{"formula": "InGaZnO4 quenched into the amorphous state at 3 K ps⁻¹", "case": "Ga atom (bonded to 5 O; 3.57 Å from the defect) at an O vacancy (charge 0; the missing O was bonded to 1 Ga and 3 Zn; nearest metals Ga at 1.6 Å, Zn at 1.8 Å, Zn at 1.8 Å, Zn at 3.1 Å and Ga at 3.4 Å)", "xc": "LAK on r²SCAN geometries", "remark": "such values missed their lab check; a learned potential made the glass", "⁷¹Ga quadrupole coupling constant (C_Q) [MHz]": -10.0}